DFT results

MACE-MPA-0 (machine-learned potential) predicts that 8H-zinc(II) sulfide (+1.6% biaxial strain in (11-20), no Poisson relaxation) has an energy relative to the unstrained structure of 5.086 meV per atom and a mean in-plane stress (negative in compression) of 2.430 GPa.